Calculated properties

one-shot HSE06 on r2SCAN+rVV10 orbitals and geometries predicts that a polar o-phase (Pca21) HfO2 (111) film with 6 layers of metal ions and vacuum on both sides (polar axis [001], 1×2 slab with 2 OH⁻ added to the positively poled face and 2 H⁺ to the negatively poled face, 2 Hf replaced by La and 1 O removed per 90 Å² cell, La in the outermost cation layer of the negatively poled face) (remark: not checked against measurements; includes a lasting rearrangement of the host) has a La doping energy ΔE with uptake of La2O3 (hexagonal) and release of HfO2 (monoclinic) of -1.109 eV per La.